Computed values

* TiAl3-type Pd3In (I4/mmm, tetragonal), lead incorporated on the indium sublattice, site fraction 1/8: r2SCAN substitutional energy 0.77 eV
* tantalum ruthenium silicide (TaRu3Si2) (P4/mmm, tetragonal): MACE-MPA-0 (machine-learned potential) atomic volume 13.8 Å³/atom
* yttrium indium nitride (Y6In2N) (Fm-3m, cubic), (111) facet, 11.1 Å thick film: PBEsol N(E) within ~0.2 eV of E_F 1.071 states/eV per atom
* W-Pd-Zn compound WPd6Zn (P4/mmm, tetragonal), neutral antisite tungsten on the zinc sublattice, 32 atoms per supercell: r2SCAN avg. 1NN radial relaxation around the defect (+ outward, − inward) -0.034 Å, largest atomic shift in the host crystal 0.057 Å